r2SCAN predicts that D023 TlPd3 (r2SCAN structure) has a G/A (ballistic) across (001) of 0.178 ×10¹⁵ S/m², a G/A (ballistic) across (100) of 0.199 ×10¹⁵ S/m², a G/A (ballistic) across (110) of 0.192 ×10¹⁵ S/m², a G/A (ballistic) across (101) of 0.196 ×10¹⁵ S/m² and a G/A (ballistic) across (111) of 0.193 ×10¹⁵ S/m².